Calculated properties

crystal	case	theory	remark	result
Si(110), with one H on each top Si atom	reaction Si-H* + SiHCl3 → Si-Cl* + SiH2Cl2, 1.25 nm² cell	ωB97M-V//r2SCAN+rVV10 with a CCSD(T) cluster correction	r2SCAN+rVV10 missed its lab check on barriers	energy of the transition state with respect to the separated reactants 1.82 eV
amorphous HfO<sub>2</sub> with 6.7 OH per 100 Å² of surface	reaction O-[C3H9Si]* + Hf(MeCp)2Me2 → O-Hf(MeCp)2Me* + [C3H9Si]Me (Hf(MeCp)2Me2 = dimethylbis(methylcyclopentadienyl)hafnium) at a full inhibitor layer of (dimethylamino)trimethylsilane (bound by SiMe3(NMe2) + H* → SiC3H9* + C2H7N; 2.5 per nm²), lateral cell area: 1.19 nm²	ωB97M-V//r2SCAN+rVV10	not checked against measurements; from a constrained structure, not a true saddle; one patch of a glass that a learned potential made	energy of the transition state with respect to the separated reactants 2.75 eV; transition-state energy relative to the adsorbed state 3.65 eV